First-principles data

## low-cristobalite SiO2(101) (single-silanol coverage: 4.9 nm⁻²), band of the rock of CH3 bonded to Si (mixed with the antisymmetric Si-C stretch of CH3 bonded to Si; the 3rd highest in wavenumber of 3 such; 2 modes per cell) at the reacting site before the step O-SiMe3* + AlMe2(OiPr) → O-AlMe(OiPr)* + SiMe4 (earlier: SiMe3(NMe2) binds at O-H and loses NMe2 as HNMe2), 1.6 nm² surface cell
r2SCAN+rVV10 results
remark: not checked against measurements
infrared intensity (per cell, field normal to the surface): 0.5 km/mol

## dissociation of adsorbed H2 into 2 H adatoms on Ru(0001) with CO preadsorbed at 5.9 nm⁻², supercell area of 1.02 nm²
rev-vdW-DF2 results
remark: not checked against measurements
reaction energy (each species adsorbed separately): -0.71 eV